the reaction cyclo[C(CH(CH3)2)CHCHC(CH3)(O)CHCH]* + O* → cyclo[C(C(CH3)2)CHCHC(CH3)(O)CHCH]* + OH* on Ru(10-11) by RPBE//rev-vdW-DF2 (remark: a lower path, on which other bonds change too, may exist; only an estimate, as no saddle converged) -> activation energy relative to the separately adsorbed reactants 1.77 eV
amorphous In-Ga-Zn-O (In:Ga:Zn = 1:1:4), Ga atom (with a share of the trapped electrons; neighbours O at 1.93, 2.01, 2.01 and 2.08 Å; nearest metal Ga at 2.65 Å; 1.6 Å from the defect) at an O vacancy (charge 0; the missing O was bonded to 2 Ga and 2 Zn; nearest metals Ga at 1.5 Å, Ga at 1.6 Å, Zn at 2.5 Å, Zn at 2.8 Å and Zn at 3.3 Å) by LAK on r2SCAN geometries (remark: such values missed their lab check; a learned potential made the glass; includes a lasting rearrangement of the glass; the sign means little, as η is near 1) -> ⁷¹Ga QCC (C_Q) -8.5 MHz, quadrupole asymmetry parameter η 0.81
missing nitrogen atom with 2 added fluorine atoms near the interface of SiO2 with the polar faces of GaN, 1.3 Å into the GaN from interface 1, the Ga face, (0001), of GaN against SiO2 by HSE06 hybrid DFT (remark: one site in one model; the defect moves or rebonds away from this site; includes a wider rearrangement of the stack; a lower state of another sort isn't counted; its rebonding leaves an atom further out short of a bond; not checked against measurements) -> binding energy relative to 2 free F atoms (positive if bound), Fermi level at the VBM of GaN 5.31 eV, binding energy relative to 2 free F atoms (positive if bound), Fermi level at mid-gap of GaN 8.52 eV
gaseous Rh(allyl)2, name: bis(allyl)rhodium by G0W0@ωB97X-D3(BJ)//ωB97X-D3(BJ) (remark: not checked against measurements) -> binding energy of occupied level 13, counted from the highest, with levels of like energy grouped 13.2 eV, binding energy of occupied level 14, counted from the highest, with levels of like energy grouped 13.8 eV, binding energy of occupied level 15, counted from the highest, with levels of like energy grouped 14.6 eV, binding energy of occupied level 16, counted from the highest, with levels of like energy grouped 16.2 eV, binding energy of occupied level 17, counted from the highest, with levels of like energy grouped 18.5 eV, binding energy of occupied level 18, counted from the highest, with levels of like energy grouped 21.5 eV